compound & symmetry & case & theory & remark & result \\
\hline
monoclinic GeSb2Se2Te2 & No. 8 & I_Te (next to 3 Ge and 3 Sb), 1 of 12 replaced & hybrid DFT (HSE06) & - & calculated HOMO-LUMO gap 0.000 eV \\
rhombohedral Nb3Mo3PtAl & No. 146 & - & OFR2 & - & density of states N(E) averaged over approximately EF ± 0.4 eV 1.061 states/eV per atom \\
hexagonal BiSeBr & No. 186 & isolated sheet, number of layers: 3 & HSE06+D3 & - & average nearest-neighbor distance 2.906 Å; out-of-plane distance between the outermost atoms 16.67 Å; average interlayer spacing 6.621 Å \\
rhombohedral Hf3Cu2Al7 & No. 166 & - & hybrid DFT (HSE06) & - & calculated bandgap energy 0.00 eV \\
tetragonal Pu4SO3F4 & No. 121 & - & DFT-PBEsol & doubtful: the result may have an error that comes from the set-up or the analysis & highest spin magnetic moment among all atomic sites 4.263 μ_B \\
monoclinic Ge2C3 & No. 8 & - & DFT (r2SCAN) & - & density 5.612 g cm⁻³; average nearest-neighbor distance 1.743 Å; unit-cell parameter a 10.39 Å; unit-cell parameter b 3.101 Å; unit-cell parameter c 7.615 Å; β (conventional cell) 119.0 ° \\
tetragonal CaMnSb2(100) surface & No. 129 & 10.7 Å thick film & DFT-PBEsol & not the ground state & average nearest-neighbor distance 2.792 Å; film thickness (nucleus to nucleus) 8.801 Å; shortest interatomic distance 2.472 Å \\
trigonal HfTaFe4 & No. 164 & Ta_Fe^× (site 3 of 3), relative to the pure elements, supercell of 36 atoms & PET-OMat-S (machine-learned potential) & - & E_f 0.84 eV \\